First-principles data

wurtzite aluminum nitride, N antisite on the Al site (NAl), charge 0, atom: N with 3 Al at 1.80 to 1.81 Å, 3.1 Å from the defect | r²SCAN ΔSCF (remark: such values missed their lab check) | N 1s core-level shift (CLS) referenced to the ideal bulk crystal: -1.71 eV | N 1s BE shift due to initial-state effects, relative to the perfect lattice: -1.58 eV | core-hole screening component of the nitrogen 1s XPS chemical shift vs. the defect-free crystal: -0.13 eV
bare β-Si3N4(0001), N atom (bonded to 2 C, and to Si of the surface) of intact adsorbed pyridine, coverage 0.67 per nm² | HSE06 ΔSCF on r²SCAN+rVV10 geometries (remark: not checked against measurements; the surface is metastable, as it has a lower form) | core-level N 1s binding-energy shift (relative to N bonded to 2 C in gaseous pyridine): -0.91 eV
OH-terminated m-HfO$_2$(001) (7.6 bridging OH nm⁻²), N atom (in C6H17HfN2O; bonded to 2 C and Hf; one of 2 alike) of the adsorbed product of the step O-Hf(NEtMe)3* + H2O → O-Hf(NEtMe)2(OH)* + HNEtMe (earlier: Hf(NEtMe)4 binds at O-H and loses NEtMe as HNEtMe), θ = 0.95 nm⁻² | PBEsol ΔSCF on r²SCAN+rVV10 geometries (remark: not checked against measurements; the product may have lower forms) | XPS chemical shift of N 1s referenced to N bonded to 2 C and one Hf in TEMAHf vapor: -0.53 eV
α-cristobalite SiO$_2$(101) surface with 4.9 single silanol groups per nm², N atom (in C10H29N4Ta; bonded to C and Ta) of reacted Ta(NtBu)(NMe2)3 (turned into C10H29N4Ta (with H2 from the slab, on O)), θ = 0.61 nm⁻² | HSE06 ΔSCF on r²SCAN+rVV10 geometries (remark: not checked against measurements; other products may be lower) | core-level N 1s binding-energy shift (relative to N bonded to C and Ta in gaseous Ta(NtBu)(NMe2)3): 1.16 eV